Calculated properties

DFT-LDA predicts that GeAs2S2Te2 in Pmm2 has a D(E) averaged from about 0.4 eV below to about 0.4 eV above EF of 0.299 states/eV per atom. WC predicts that Ca3Fe2O5Cl2 in I4/mmm has a D(E) averaged from about 0.4 eV below to about 0.4 eV above EF of 0.325 states/eV per atom, a DOS spin polarization near EF of -26.92 % and a largest local spin magnetic moment μ_spin of 3.358 μ_B. AM05 gives pyrite-type PdSe2 (at 6 GPa) a D(E) averaged from about 0.4 eV below to about 0.4 eV above EF of 0.541 states/eV per atom. GGA-PBEsol gives Si6CSn4Ge in P1 a D(E) averaged from about 0.4 eV below to about 0.4 eV above EF of 0.112 states/eV per atom. rVV10 predicts that MnCoO4 in P21 (remark: doubtful) has a D(E) averaged from about 0.4 eV below to about 0.4 eV above EF of 0.503 states/eV per atom, a DOS spin polarization near EF of 72.96 % and a largest local spin magnetic moment μ_spin of 2.495 μ_B. r²SCAN predicts that PtAgF6 in P-31c has a D(E) averaged from about 0.4 eV below to about 0.4 eV above EF of 0.724 states/eV per atom and a structural energy difference relative to the R-3 form of 5.14 meV per atom. DFT-LDA gives CaTiH5 in Imma a D(E) averaged from about 0.4 eV below to about 0.4 eV above EF of 0.375 states/eV per atom and a largest local spin magnetic moment μ_spin of 0.000 μ_B. GGA-PBEsol predicts that ZrCo6P4 in P-6m2 (+1.2% biaxial strain in the (10-10) plane) has a D(E) averaged from about 0.4 eV below to about 0.4 eV above EF of 0.684 states/eV per atom, an energy relative to the unstrained structure of 4.248 meV per atom and a direction-averaged in-plane stress σip (positive for tension) of 5.089 GPa. rev-vdW-DF2 gives C2H3HgClN in P21/m a D(E) averaged from about 0.4 eV below to about 0.4 eV above EF of 0.091 states/eV per atom. r²SCAN+D3(BJ) predicts that AuSn2Sb3 in Cm (Cm order) has a D(E) averaged from about 0.4 eV below to about 0.4 eV above EF of 0.254 states/eV per atom. revTPSS gives BaSb4O6 in P4/mmm (on the lattice of BaV4O6) a D(E) averaged from about 0.4 eV below to about 0.4 eV above EF of 0.182 states/eV per atom. rMS-RPBEl gives TiAlB4 in P6/mmm (+1.5% biaxial strain in the (11-20) plane) a D(E) averaged from about 0.4 eV below to about 0.4 eV above EF of 0.206 states/eV per atom. r²SCAN gives SnPbGe3Si in Cm (Cm order with 57% unlike pairs) a D(E) averaged from about 0.4 eV below to about 0.4 eV above EF of 0.059 states/eV per atom and an energy per atom referenced to the Cm-ordered phase with 71% unlike pairs of 1.463 meV per atom. GGA-PBEsol predicts that VZr5C6 in C2/m has a D(E) averaged from about 0.4 eV below to about 0.4 eV above EF of 0.283 states/eV per atom. HSE gives La2MnPt3As4 in P-4m2 (no spin) a D(E) averaged from about 0.4 eV below to about 0.4 eV above EF of 0.314 states/eV per atom. r²SCAN gives Y6O3N2 in C2/m a D(E) averaged from about 0.4 eV below to about 0.4 eV above EF of 0.338 states/eV per atom.